Calculated properties

- sapphire (alumina), (La_Al–Mg_Al) defect complex, charge 0, spin 1/2, about C1 symmetry, nucleus: Mg with 6 O at 1.89 to 2.27 Å, part of the defect, 2.27 Å from the atom with the most spin: PBEsol on HSE06 geometries ∫(ρ↑ − ρ↓) dV over the atom's Voronoi cell -0.001 electrons
- H interstitial in amorphous In-Sn-Zn-O (In:Sn:Zn = 3:1:2), hydrogen forming a hydroxyl on oxygen bound to In, Zn and In at 2.13, 2.18 and 2.38 Å, closest other O 2.15 Å from H, charge state +1: r2SCAN (remark: a learned potential made the glass; this method's wavenumbers just missed their lab check) harmonic O-H stretching frequency 3630 1/cm, O–H distance 0.971 angstrom, Bader atomic charge of H 0.57 e
- gaseous GeCl2(NH2)2, name: diaminodichlorogermane: binary-encounter-Bethe (BEB) theory on G0W0 levels//ωB97X-D3(BJ) (remark: not checked against measurements) total ionization cross section at an incident electron energy of 12 eV 0.283 Å², total ionization cross section at an incident electron energy of 15 eV 2.15 Å², total ionization cross section at an incident electron energy of 20 eV 5.67 Å², total ionization cross section at an incident electron energy of 30 eV 10.6 Å², total ionization cross section at an incident electron energy of 50 eV 14.6 Å², total ionization cross section at an incident electron energy of 70 eV 15.3 Å²
- F-for-O substitution in amorphous Ga-Zn oxide with 1 Ga to every 5 Zn, fourfold O site in the pristine host with Ga at 1.87 Å and Zn at 2.02, 2.03 and 2.12 Å, EF = EC, ½F2 and ½O2 as references: r2SCAN (remark: a learned potential made the glass; not checked against measurements; one site in one model; includes a lasting rearrangement of the glass) charged-state formation energy (q = +1) -1.25 eV
- nickel monoaluminide (NiAl) (Pm-3m), randomly distributed substitutional Hf on Al sites, 2.8 defects per 100 lattice sites, i.e. 6% of the Al sublattice: PBEsol rms displacement u_rms of atoms from their lattice sites 0.05 angstrom, maximum principal strain relative to the perfect crystal at equal volume, in any cell, ±2 percentage points 0.6 %
- monoclinic zirconia (P21/c), (Cl_O–Nb_Zr) defect complex, charge 0, spin 1, on the O site with 3 Zr at a mean 2.09 Å, about C1 symmetry, nucleus: O with 1 Nb at 2.11 Å and 3 Zr at 2.14 to 2.26 Å, 2.11 Å from the atom with the most spin: DD-PBE0 on HSE06 geometries isotropic hyperfine interaction with the oxygen-17 nucleus -0.03 MHz, anisotropic ¹⁷O hyperfine coupling constant b (A∥ = a + 2b) -2.80 MHz, nuclear quadrupole coupling constant of ¹⁷O -0.86 MHz, ∫(ρ↑ − ρ↓) dV over the atom's Voronoi cell 0.081 electrons
- the reaction Si3H8* → SiH3SiH2SiH2* + H* on Si-terminated tetragonal MoSi2(112) precovered with 1.8 C6H6 per nm², 1.65 nm² cell: optB88-vdW//rev-vdW-DF2 (remark: the same calculation in rev-vdW-DF2 missed its lab check on clean surfaces' barriers) Ea from the adsorbed reactant 0.84 eV
- InGaZnO4, recoiling O atom, layered, Ga/Zn-ordered structure, axes b < a < c, bonded to 2 Ga and 2 Zn, 182-atom cell at 0 K, kicked about 3° off [-100], 58° from pointing at a bonded neighbour, on a line that passes 0.5 Å from the Ga atom 3.9 Å ahead: r2SCAN molecular dynamics largest single-atom E_kin excluding the struck atom, following a recoil of 11.9 eV 0.7 eV, largest single-atom E_kin excluding the struck atom, following a recoil of 14.3 eV 0.8 eV, largest single-atom E_kin excluding the struck atom, following a recoil of 17.2 eV 1.8 eV, largest single-atom E_kin excluding the struck atom, following a recoil of 20.6 eV 3.3 eV
- Zr on Mo's site beside an adatom of H in free-standing monolayer 2H-MoTe2: dielectric-dependent range-separated hybrid r2SCAN (remark: the same atoms are lower as another defect; a charge is only barely stable; such values missed their lab check) trap level Et − Ev (+/0) 0.13 eV, trap depth Ec − Et (+/0) 1.78 eV, vacuum-aligned ε(+1/0) -5.27 eV
- gas-phase dissociative ionization e⁻ + S(OEt)2 → S(OEt) + OEt⁺ (rearranged) + 2 e⁻: PBE0-D3(BJ)//ωB97X-D3(BJ) (remark: not checked against measurements) thermochemical reaction threshold ΔE(0 K) 8.94 eV
- interstitial C near SiO2 on the (0001)/(000-1) faces of 4H-SiC, model 3, 1.5 Å deep in the 4H-SiC from interface 1, Si face (0001) in contact with SiO2, bonds to 2 C + 1 Si in charge state +2, to 1 C + 3 Si in charge state -2: HSE06 (remark: one site in one model; the defect moves or rebonds away from this site; its depth differs with its charge; this method missed its lab check) defect level (+2/+1) above EV of 4H-SiC 0.29 eV, +2/+1 transition level below the CBM of 4H-SiC 2.84 eV, Et − Ev (+2/+1), a-SiO2 2.80 eV, depth of the (+2/+1) defect level below the conduction band edge of amorphous SiO2 4.67 eV, defect level (+1/0) above EV of 4H-SiC 1.29 eV, +1/0 transition level below the CBM of 4H-SiC 1.84 eV
- H adsorbed on clean GaAs(110), coverage 1.5 nm⁻², removal of one surface atom as GaH(g), 1.35 nm² supercell: HSE06//r2SCAN+rVV10 (remark: not checked against measurements; an upper bound) E_rem, lowest value among the sites found, any ligands sourced from the surface 3.42 eV
- aluminum nitride (AlN), (Zn_Al–H_i) defect complex, net magnetization 1 μB (q = -1), 0 μB (q = -2): DD-r2SCAN (remark: one charge is never the lowest (negative U); the pair isn't bound at some charges) total mass-weighted distortion ΔQ (-1/-2) 1.56 amu^½ Å, maximum ionic displacement between the -1 and -2 charge states 0.30 angstrom
- AlZr3 (Pm-3m), (O_i–V_Al) defect complex: PBEsol + defect scattering theory (remark: not checked against measurements) specific residual resistivity (dilute limit) 11.8 μΩ cm per at.%
- GaN (P63mc), interstitial Be at the perfect basal screw dislocation, Burgers vector 1/3⟨11-20⟩, line along ⟨11-20⟩, core structure: shuffle set, in the middle of a six-membered ring, one defect per 12.7 Å of line: r2SCAN (remark: not checked against measurements) core-site defect level (+2/+1) above bulk Ev 1.33 eV, core-site defect level (+1/0) above bulk Ev 1.55 eV
- the reaction Cu(P(CH3)3)(Cp)* → Cu(cyclo[CCHCHCHCH])(P(CH3)3)* + H* on Al/Cu-terminated θ-CuAl2(101): optB88-vdW//rev-vdW-DF2 (remark: the same calculation in rev-vdW-DF2 missed its lab check) transition-state energy referenced to the vapor-phase reactant -0.62 eV
- single W adatom on Zn-substituted Al(111) (Zn in 1/4 of the top layer): r2SCAN+rVV10 (remark: this method missed its lab check on metal adatoms; a lower site may have been missed; functionals disagree on its spin; the added element's arrangement is assumed; one such structure, met by chance) adsorption energy from the isolated gas-phase atom, surface-incorporated or rearranged configuration -7.361 eV
- amorphous ternary oxide containing indium and zinc in a mole ratio of 1 to 2, In atom (bonded to 4 O and 2 H; to 5 O without the defect; 2.00 Å from the defect) at an O vacancy holding two H (charge 0; as two H on metals; the missing O was bonded to 2 In and 2 Zn; nearest metals Zn at 1.9 Å, In at 2.4 Å, Zn at 2.6 Å, In at 2.8 Å and Zn at 3.0 Å): r2SCAN (remark: such values missed their lab check, which had only other elements; a learned potential made the glass; the sign means little, as η is near 1) indium-115 quadrupolar coupling C_Q 195 MHz, asymmetry parameter η of the electric field gradient tensor 0.96
- C-doped Pca2₁ HfO2 with C substituting on 3.12% of the anion sublattice and compensating O vacancies on 3.12% of O sites, σ = 0, Hf32C2O60 supercell: r2SCAN+rVV10 (remark: not checked against measurements) unit-cell dimension a 5.225 angstrom, b 4.987 angstrom, unit-cell parameter c 5.076 angstrom
- rutile titanium dioxide (P42/mnm), Ru_Ti defect, charge +1, spin 3/2, about D2h symmetry, nucleus: O with 3 Ti at 1.95 to 1.97 Å, 3.55 Å from the atom with the most spin, mean of 4 alike: r2SCAN on HSE06 geometries (remark: in a test radical the isotropic part was over 25% off the all-electron value) isotropic hyperfine interaction with the oxygen-17 nucleus -0.49 MHz, anisotropic ¹⁷O hyperfine coupling constant b (A∥ = a + 2b) 0.27 MHz
- free-standing HfO2 slab (parent phase: tetragonal P42/nmc, orientation: (101), cation layers: 5), indexed in a 3.6 × 3.6 × 5.2 Å basis, double-sided HCl adsorption, 1 per side per 45 Å² cell: r2SCAN on r2SCAN+rVV10 geometries (remark: not checked against measurements; the bare film is only metastable) adsorption energy per HCl relative to the bare film (negative if favorable) -2.056 eV
- GeS2 (amorphous), reaction S-S + HCl → S-Cl + H-S of one molecule with one S-S bond, at one 2.06 Å bond picked as typical, with the attacked S bonded to 1 S and 1 Ge, and the leaving S to 1 S and 1 Ge at an angle of 95° to the bond, with the molecule beside it, before it reacts: r2SCAN+rVV10 (remark: a learned potential made the glass) net Bader charge of the sulfur atom under attack -0.34 e, leaving S Bader charge -0.31 e, net atomic charge of the molecule's Cl from Bader analysis -0.34 e, Bader effective charge of the H atom that undergoes transfer 0.31 e
- amorphous indium gallium zinc oxide with an atomic ratio of In:Ga:Zn = 2:1:2, O atom (bonded to 3 In and 1 Ga; 3.29 Å from the defect) at an O vacancy (charge 0; the missing O was bonded to 2 In and 1 Ga; nearest metals In at 1.5 Å, In at 2.0 Å, Ga at 2.1 Å, Ga at 3.2 Å and Zn at 3.4 Å): r2SCAN (remark: not checked against measurements; a learned potential made the glass; with the core hole its sign may differ) O 1s binding energy shift in the initial-state approximation, relative to the O mean in the pristine film -0.45 eV, initial-state O 1s core-level binding energy shift relative to the same atom in the defect-free structure -0.33 eV
- amorphous ternary oxide containing indium and zinc in a mole ratio of 1 to 1, O atom (bonded to 2 In and 2 Zn at 1.96 to 2.18 Å), quenched sample no. 6, free of defects: LAK on r2SCAN geometries (remark: such values missed their lab check; a learned potential made the glass) ¹⁷O quadrupole coupling C_Q (eQV_zz/h) 1.89 MHz